Calculated properties

Calculations on the (11-20) 180° domain wall in wurtzite AlN (armchair inversion domain boundary, -4% biaxial strain perpendicular to the c axis) with r²SCAN+rVV10 (remark: this method missed its lab check) yield a dilation across the domain wall of 3 pm.

With r²SCAN-D4//ωB97X-D3(BJ), we obtain for the homogeneous gas-phase protolytic reaction between NiCl₂ and CH₃OH producing Ni(CH₃O)Cl and HCl (remark: the same calculation in ωB97M-V missed its lab check on transition metals' reaction enthalpies) an enthalpy change from reactants to products at 298 K of 45.5 kJ mol⁻¹.

Calculations on a C atom (bonded to O, and to Si of the surface) of intact adsorbed CO on pristine p(2×2)-reconstructed Si(100) with buckled dimers (surface coverage 0.85 nm⁻²) with PBEsol ΔSCF on r²SCAN+rVV10 geometries (remark: not checked against measurements; less sure, as electrons probably drifted into a level that the hole pulls down) yield a C 1s core-electron binding energy shift (ΔCEBE) relative to C bound to O in an isolated CO molecule of -4.74 eV.

Calculations on the reaction cyclo[CH(SiH2)CHCHCHCH]* → (Cp)* + SiH2* on Ni/Si-terminated NiSi(010) (axes b < a < c) with RPBE//rev-vdW-DF2 (remark: not checked against measurements) yield an energy change of the surface reaction, each species adsorbed on its own of -0.44 eV.

Calculations on the gas-phase dissociation SnCl3(OtBu)⁺ → SnCl2(OtBu)⁺ + Cl with ωB97M-V//ωB97X-D3(BJ) (remark: not checked against measurements; the ion is at best metastable) yield a ΔE of dissociation at 0 K of 2.14 eV.

Calculations on the gas-phase reaction AsMe2(nPr) → AsMe2 + nPr with a collision-limit estimate on CCSD(T)//PBE0-D3(BJ) (remark: not checked against measurements) yield an upper bound on log10(k∞/s⁻¹) at 200 °C of -9.5, an upper bound on log10(k∞/s⁻¹) at 300 °C of -4.4 and an upper bound on log10(k∞/s⁻¹) at 400 °C of -0.8.

With HSE06 hybrid DFT, we obtain for an H2O impurity (one molecule, intact or as two OH) in amorphous 2:3:1 In-Ga-Zn oxide (at a site beside a void where it rests at charge 0 as two hydroxyls, with O bonded to Ga at 1.93 Å, In at 2.21 Å, and O bonded to Zn at 2.04 Å, In at 2.19 Å) (remark: a learned potential made the glass; not checked against measurements, and a related check on crystals missed; one site in one model) an E_2OH − E_molecule of -0.98 eV.

With transition-state theory on HSE06-D3(BJ)//r²SCAN+rVV10, we obtain for the reaction MoOCl3* + H2 → MoHCl3(OH)* on amorphous Al₂O₃ with an OH density of 7.2 per nm², holding the product of O-H* + MoOCl₄ → O-MoOCl₃* + HCl (surface cell area 1.11 nm², p = 10 Pa) (remark: not checked against measurements; one patch of a glass that a learned potential made; the product can fall back, so it assumes a further step that takes 1 s; the slab has a lower form; with estimated vibrations) a log10 of the site-normalised net rate (s⁻¹) at 150 °C, parallel reactions not considered of -20.2, a log10 of the site-normalised net rate (s⁻¹) at 250 °C, parallel reactions not considered of -15.8, a log10 of the site-normalised net rate (s⁻¹) at 350 °C, parallel reactions not considered of -14.0 and a log10 of the site-normalised net rate (s⁻¹) at 450 °C, parallel reactions not considered of -13.7.